| crystal | space group | system | functional | remark | result |
|---|---|---|---|---|---|
| Si0.5Ge0.5(100)-(2×1), with one H on each dimer atom, after adsorbing 2.4 HF per nm² | - | 1.23 nm² cell | HSE06//r²SCAN+rVV10 | a rebuilt layer, which a real surface needn't reach; one random arrangement of the alloy; r2SCAN+rVV10 missed its lab check on level shifts | vacuum level shift relative to the unmodified surface, referenced to the electrostatic potential deep in the slab 0.45 eV |
| gas-phase reaction CH3CH2SH + SiH(OSiH3)3 → H2 + Si(OSiH3)3(SCH2CH3) | - | second reactant: a molecular model of a hydride; surface modeled: silica | ωB97X-D3(BJ) | - | H-H distance (new bond in the first product) 0.76 Å; H-H Mayer bond order (new bond in the first product) 1.00; interatomic distance R(Si-S) of the newly created bond in the second product 2.11 angstrom; Mayer bond index for the Si-S bond formed in the second product 1.16; net charge on the second product's reaction-site silicon from Hirshfeld population analysis 0.52 e |
| Cu(100) slab, initially bare, with N surface coverage of 7.9 atoms per square nanometre | - | reaction N(g) → N(surface), 1.01 nm² slab cell | RPBE//r²SCAN+rVV10 | r2SCAN+rVV10 missed its lab check | ΔEr averaged over coverage from 0 to this value -4.14 eV |
| third transition state in the aqueous cleavage of the Ge-N bond of Ge(OH)3-NHGe(OH)3 (a cluster model of the oxidised surface of a nitride of Ge) by H2O2 (keeping its O-O bond) | - | 3 further explicit waters, etchant at 1 mol/L, associative path; at this point: Ge-N breaks | B3LYP-D4/C-PCM | - | internuclear distance of the scissile Ge–N bond to the leaving group 2.844 angstrom; imaginary frequency magnitude 56 cm⁻¹ |
| wurtzite Al₀.₆₇Sc₀.₃₃N alloyed with Y at 16.7% of the cation sites | - | (0001) monodomain film, in-plane biaxial strain -2%, a single quasi-random Al₂₄Sc₁₆Y₈N₄₈ configuration | DFT-PBEsol | not checked against measurements | piezoelectric tensor element e33 2.49 C m⁻²; piezoelectric tensor element e31 -0.83 C m⁻²; piezoelectric tensor element e15 -0.38 C m⁻²; effective thin-film piezoelectric coefficient e31,f -2.68 C m⁻² |
| CH₄(ads) → CH₃(ads) + H(ads) on the Mo(321) surface | - | - | RPBE//rev-vdW-DF2 | - | TS energy vs. gas-phase reactant 0.78 eV |
| CH2CNHC adsorbed on Co/Si-terminated CoSi(100) | - | - | rev-vdW-DF2 | - | minimum adsorbate–surface C–Co distance 1.85 angstrom; minimum adsorbate–surface C–Si distance 1.88 angstrom; longest C-N bond length in the adsorbate 1.42 angstrom; N–H bond length in the adsorbate 1.02 angstrom; length of the C–C bond in the adsorbed state 1.41 angstrom; C–H bond length in the adsorbate 1.09 angstrom |
| gas-phase reaction SiCl3(CH2CH2CH3) + cyclo[OSiH2OSiH2OSiH2] → SiCl2(CH2CH2CH3)(OSiH2OSiH2OSiH2Cl) | - | second reactant: a molecular model of a siloxane ring of three Si; surface modeled: silica | ωB97M-V//ωB97X-D3(BJ) | not checked against measurements | H(products) − H(reactants) at 298 K -45.3 kJ/mol; Gibbs free energy of reaction at 100 °C and 1 bar 13.6 kJ/mol; Gibbs free energy of reaction at 200 °C and 1 bar 31.1 kJ/mol; Gibbs free energy of reaction at 300 °C and 1 bar 48.6 kJ/mol; Gibbs free energy of reaction at 400 °C and 1 bar 66.2 kJ/mol |
| Si | - | Al_Si–N_Si pair, charge -1, spin 1/2, about Cs symmetry, nucleus: Si with 4 Si at 2.36 Å, 5.87 Å from the atom with the most spin | DFT-HSE06 | the isotropic part lacks core polarization | ²⁹Si A-tensor principal component of least magnitude -15.8 MHz; ²⁹Si hyperfine parameter A2 (principal values ordered by magnitude) -16.3 MHz; silicon-29 hyperfine interaction along the principal axis of strongest coupling -21.6 MHz |
| freestanding (001)-oriented monoclinic Hf₀.₅Zr₀.₅O₂ (P21/c) thin film with a thickness of 6 cation layers | - | ordering: alternating Hf/Zr planes, surface substitution: O → 2 F, substitutions per face per cell: 1, cell area: 27 Å² | r²SCAN+rVV10 | not checked against measurements | average bond length in cation layer 1 from the surface with the higher vacuum level 2.086 angstrom; average bond length in cation layer 2 from the surface with the higher vacuum level 2.135 angstrom; average bond length in cation layer 3 from the surface with the higher vacuum level 2.134 angstrom; average bond length in cation layer 4 from the surface with the higher vacuum level 2.134 angstrom; average bond length in cation layer 5 from the surface with the higher vacuum level 2.134 angstrom; average bond length in cation layer 6 from the surface with the higher vacuum level 2.084 angstrom |
| InAl7N8 | Cm | interstitial Cl, an ordered alloy | G0W0@r²SCAN + r²SCAN relaxation energies | a lower state may be missing; not converged with the cell's size; the host's gap may be too narrow; not checked against measurements | charge-state transition level (0/1+) referenced to the VBM 3.37 eV; charge-state transition level (1-/0) referenced to the VBM 3.40 eV |
| thermal ALD cycle Ru(Me-amd)2(CO)₂ / purge / HCHO / purge for Ru on Ru(0001) | - | doses: 10 Pa for 2 s then 100 Pa for 10 s, with 5 s purges, Me-amd: N,N'-dimethylacetamidinate | a mean-field microkinetic model on RPBE//rev-vdW-DF2 (worse than guessing on published processes) | this model missed its lab check; the model has no sink for the precursor's carbon, so any that stays limits growth; no growth of Ru, with solid C favoured; that may be false, as this functional puts deposition too far uphill | net per-cycle Ru growth at 100 °C 0.00 atoms/nm²; net per-cycle Ru growth at 300 °C 0.00 atoms/nm²; net per-cycle Ru growth at 400 °C 0.00 atoms/nm² |
| gas-phase dissociative ionization e⁻ + HfCpMe3 → HfCpMe2 + CH3⁺ + 2 e⁻ | - | - | PBE0-D3(BJ)//ωB97X-D3(BJ) | not checked against measurements | thermochemical onset at 0 K 13.27 eV |
| the gas-phase dissociative ionization e⁻ + MgCl(SMe) → MgCl + SMe⁺ + 2 e⁻ | - | - | PBE0-D3(BJ)//ωB97X-D3(BJ) | not checked against measurements | thermochemical onset at 0 K 12.15 eV |
| ZrSiO4 | I41/amd | As on Zr's site | DFT-r2SCAN | - | shortest As–O separation, defect charge +1 1.86 angstrom; magnitude of the As displacement from its lattice site for defect charge +1 0.41 angstrom; shortest As–O separation, defect charge 0 1.95 angstrom; magnitude of the As displacement from its lattice site for defect charge 0 0.36 angstrom |
| the gas-phase dissociative ionization e⁻ + ReO2F3 → ReOF3 + O⁺ + 2 e⁻ | - | - | r²SCAN-D4//ωB97X-D3(BJ) | not checked against measurements | thermochemical onset at 0 K 19.85 eV |
| Hf_Zn with added H near the a-Al₂O₃/a-InGaZn₄O₇ interface | - | d_int = 2.3 Å (in a-InGaZn₄O₇, from interface #1) | DFT-HSE06 | one site in one model | net spin moment, q = +1 0.00 Bohr magnetons |
| dissociation of gas-phase POBr₂⁺ into PBr₂⁺ and O | - | - | ωB97M-V//ωB97X-D3(BJ) | not checked against measurements | 0 K dissociation energy 4.57 eV |
| an isolated pair of neutral W and Pb atoms | - | lowest electronic state found, relative to the separate atoms | scalar-relativistic CCSD(T) | not checked against measurements; lacks spin-orbit coupling, which matters here | interaction energy at a separation of 2.2 Å -0.223 eV; interaction energy at a separation of 2.4 Å -1.555 eV; interaction energy at a separation of 2.6 Å -2.009 eV |
| gas-phase ion-pair dissociation e⁻ + WF₂Cl₄ → WF₂Cl₃⁺ + Cl⁻ + e⁻ | - | - | r²SCAN-D4//ωB97X-D3(BJ) | not checked against measurements | thermochemical onset at 0 K 7.56 eV |
| Cu₄O₃ | Fddd | - | rev-vdW-DF2 | not checked against measurements; open d shells are described poorly without a U | formation energy -0.58 eV/atom |
| a free-standing (010) film of 12 cation layers cut from polar orthorhombic (Pca21) HfO2 | - | polar axis c, bare | r²SCAN+rVV10 | not checked against measurements | cation-plane spacing d(1–2), numbered from the outermost plane, mean of top and bottom 2.250 angstrom; cation-plane spacing d(2–3), numbered from the outermost plane, mean of top and bottom 2.691 angstrom; cation-plane spacing d(3–4), numbered from the outermost plane, mean of top and bottom 2.321 angstrom; cation-plane spacing d(4–5), numbered from the outermost plane, mean of top and bottom 2.688 angstrom; cation-plane spacing d(5–6), numbered from the outermost plane, mean of top and bottom 2.327 angstrom; cation-plane spacing d(6–7), numbered from the outermost plane, mean of top and bottom 2.687 angstrom |
| AbA-BcB-CaC-AcA stacked MoSe₂ homostructure of 4 layers | - | site letters run upward through the stack, cations lowercase and anions uppercase | rev-vdW-DF2 with spin-orbit coupling | not checked against measurements | absolute Γ-point VBM position (referenced to the vacuum above) -5.249 eV; layer-projected weight of the valence band maximum (VBM) on layer 1 from the bottom 4 %; layer-projected weight of the valence band maximum (VBM) on layer 2 from the bottom 31 %; layer-projected weight of the valence band maximum (VBM) on layer 3 from the bottom 50 %; layer-projected weight of the valence band maximum (VBM) on layer 4 from the bottom 14 %; conduction band edge at a fraction 0.56 of the path from Γ to K with respect to the vacuum level above the slab -4.339 eV |
| wurtzite GaN alloyed with Sc at 50% of the cation sites | - | film orientation (0001), +3% biaxial strain, Ga₂₄Sc₂₄N₄₈ simulation cell, one quasi-random structure | DFT-PBEsol | not checked against measurements | ε⊥^S (static, E ⊥ c) 12.63; low-frequency dielectric constant for E ∥ c, clamped cell 24.58 |
| AlMe3 adsorbed on fluorinated rutile GeO2(110), with 5.6 terminal F and 5.6 bridging F per nm² | - | coverage 0.93 per nm², reacted: split into AlCH3 (on F and O) and C2H6 (unbound), 2 Al-C bonds opened and 1 C-C bond formed | rev-vdW-DF2//r²SCAN+rVV10 | not checked against measurements; electrons probably enter the slab's conduction band, so it's sensitive to the cell and method; depends on the slab's thickness; counts from the monomer, though the vapour can be largely dimers | reactive adsorption energy from the gas (negative if exothermic) -3.02 eV |
| lithium- and silicon-codoped wurtzite GaN, with 2.08% and 4.17% of cation sites occupied, respectively | - | fully relaxed, single Ga₄₅Si₂LiN₄₈ SQS | r²SCAN+rVV10 | the same calculation in HSE06 missed its lab check | calculated bandgap energy (counting any defect levels) 1.95 eV |
| gaseous InMe(OMe)2 | - | name: dimethoxo(methyl)indium | binary-encounter-Bethe (BEB) theory on Hartree-Fock orbitals with an ωB97M-V threshold | not checked against measurements | electron-impact TICS at 10 eV 0.0625 Å²; electron-impact TICS at 12 eV 0.440 Å²; electron-impact TICS at 15 eV 1.62 Å²; electron-impact TICS at 20 eV 4.66 Å²; electron-impact TICS at 30 eV 9.39 Å²; electron-impact TICS at 50 eV 13.9 Å² |
| gaseous Mn(iPr-amd)⁻ | - | anion of: (N,N'-diisopropylacetamidinato)manganese | ωB97M-V//ωB97X-D3(BJ) | - | ground-state 2S + 1 value 6 |
| amorphous InGaZnO4 with 6.9 OH per nm² | - | reaction [C4H9S]* + MoO2Cl2 → Cl* + [C4H9S]MoO2Cl at a full inhibitor layer of butanethiol (bound by BuSH + OH* → C4H9S* + H2O; 5.2 per nm²), less one molecule per cell,, 1.16 nm² cell | r²SCAN+rVV10 | not checked against measurements; one patch of a glass that a learned potential made; the separated products may be too high; the slab has a lower form | E(separated products) − E(separated reactants) 0.14 eV |
| gas-phase dissociative ionization e⁻ + GaMe2F → GaMeF⁺ + CH3 + 2 e⁻ | - | - | r²SCAN-D4//ωB97X-D3(BJ) | not checked against measurements | thermochemical onset at 0 K 10.34 eV |
| AlN | - | Niᵢ, uncharged defects at 1E20/cm3, mean over crystal directions | r²SCAN + T-matrix and Boltzmann transport | this method missed its lab check | thermal conductivity (lattice part, 200 K) 222 W/(m·K); thermal conductivity (lattice part, 400 K) 118 W/(m·K); thermal conductivity (lattice part, 600 K) 83.1 W/(m·K) |
| gaseous Ta(NtBu)(NMe2)3⁺ | - | doublet, cation of: (tert-butylimido)tris(dimethylamido)tantalum | ωB97X-D3(BJ) | - | ZPVE 10.183 eV |